{"formula": "amorphous InGaZnO4", "case": "In atom (neighbours O at 2.09, 2.17, 2.25, 2.26 and 2.50 Å; nearest metal Zn at 3.22 Å; 2.15 Å from the defect) with the most spin in its sphere at an O vacancy holding one H (charge 0; as H on metal; the missing O was bonded to 2 In, 1 Ga and 1 Zn; nearest metals In at 1.9 Å, In at 2.1 Å, Zn at 2.2 Å, Ga at 3.3 Å and Ga at 3.4 Å)", "xc": "HSE06 on r2SCAN geometries", "remark": "a learned potential made the glass; it may ionize in a larger cell; this form is never the stable one in HSE06", "net s spin on the atom (in its PAW sphere) [electrons]": 0.136, "net p spin on the atom (in its PAW sphere) [electrons]": 0.076, "net d spin on the atom (in its PAW sphere) [electrons]": 0.007}